DFT results

- CdPb₄SSe₄ (space group I4/m): r²SCAN hole conductivity effective mass (directional harmonic mean) 0.263 m_0
- LiLuO₂ (lithium lutetium oxide) (space group I4₁/amd), +1.5% isotropic strain within the (110) plane: GGA-PBEsol electron band mass 0.42 m_0
- Fe₂PtAl₃ intermetallic (space group P4/mmm), under uniaxial strain of +2% in the [100] direction, other dimensions fixed: LDA (remark: doubtful: the result may owe much to the strain of another method's geometry) density of states within about 0.2 eV of the Fermi energy 0.773 states/eV per atom, spin polarization near E_F -45.45 %, largest single-site spin moment (m_max) 0.361 μB
- HfCo₂Sn intermetallic (space group P4₂/mmc): GGA-PBEsol formation energy -0.28 eV per atom
- FePd₆Cu intermetallic (space group P4/mmm): PET-OMat-S (machine-learned potential) cell volume per atom 14.6 Å³/atom
- beta-acetonitrile (C₂H₃N), 4 GPa: TASK hole conductivity effective mass (directional harmonic mean) 1.429 m_0
- MnPdSeS₃ (space group Cm), under uniaxial strain of +1.6% in the [010] direction, other dimensions fixed: LDA net magnetic moment μ 0.45 μ_B/atom
- V₂S₅ (vanadium sulfide) (space group P2₁/m), under uniaxial strain of +0.5% in the [010] direction: PBEsol+DMFT calculated E_g 0.00 eV